According to PET-MAD-S 1.6 (machine-learned potential), K₂BiCPO₇ (P2₁/m) (+4.5% strain applied along the [100] axis) has a V/N of 17.5 Å³/atom.
At the LDA level, HfTaNb₂N₄ (P2/m) shows a shortest N nearest-neighbour distance of 2.162 Å and a maximum first-shell N–neighbour separation r_max of 2.218 Å.
According to PBE, Mn₅In₃B (P6₃/mcm) has a cell length a of 7.850 Å and a lattice constant c of 5.243 Å.
At the r²SCAN level, Sc4YN5 (R-3m) shows a calculated lowest direct bandgap of 1.166 eV.
According to GFN1-xTB (tight binding), B₂NP (Cm) has a harmonic mean of the directional hole effective masses of 0.401 m_0, an isotropic shear modulus μ (Hill approximation) of 151.7 GPa, a modulus of elasticity (Hill average) of 367.6 GPa, a highest Γ-point phonon frequency of the simulation cell of 995.0 cm-1 and a ΔE vs. R3m order of -31.70 meV per atom.
At the PBE level, Pb2SSe (R-3m) shows a V/N of 28.5 Å³/atom.
At the PBEsol level, RuAg (P4/mmm) shows a lowest zone-center optical phonon frequency (negative if imaginary) of 129.2 cm-1.
According to PBE+U, a two-dimensional (2D) nanosheet of FeGaO₂Cl₂ (remark: doubtful) has a valence band maximum below the vacuum level of 7.51 eV.